- tetragonal SrScPt intermetallic (P4/nmm, #129): ab initio molecular dynamics (r2SCAN+rVV10, at a learned potential's melting point) solid-phase volume V_s at the calculated T_m (AIMD) 27.90 Å3/atom
- CaMgAl (Imma): ab initio molecular dynamics (r2SCAN+rVV10, at a learned potential's melting point) solid-phase volume V_s at the calculated T_m (AIMD) 25.46 Å3/atom
- monoclinic terbium rhodium silicide (Tb3Rh7Si4) (C2/m, #12): ab initio molecular dynamics (r2SCAN, at a learned potential's melting point) solid-phase volume V_s at the calculated T_m (AIMD) 17.07 Å3/atom
- tetragonal Y2Ru intermetallic (I4/mcm, #140): ab initio molecular dynamics (r2SCAN, at a learned potential's melting point) solid-phase volume V_s at the calculated T_m (AIMD) 25.34 Å3/atom